compound; space group; system; functional; result; lab value
Ti6TaSiC4; P-6m2; neutral C vacancy (site 1 of 2), 48-atom cell; hybrid DFT (HSE06); electronic DOS in a window of about ±0.4 eV centered on the Fermi energy 0.387 states/eV per atom; -
Ru2Si2U; C2/m; -; DFT (PBEsol); "electronic DOS in a window of about ±0.4 eV centered on the Fermi energy 1.237 states/eV per atom; largest on-site spin moment 1.583 μB"; Ru2Si2U (I4/mmm): ordered moment 0.03 μB (for U, low temperature ordered moment)
GaPd6Zr; P4/mmm; -; DFT (r2SCAN); electronic DOS in a window of about ±0.4 eV centered on the Fermi energy 0.387 states/eV per atom; -
MoP2; Cmc21; Sb-for-P substitution (Sb_P) (4-fold site), site fraction 1/24; r2SCAN+D3(BJ)+SOC; electronic DOS in a window of about ±0.4 eV centered on the Fermi energy 0.170 states/eV per atom; -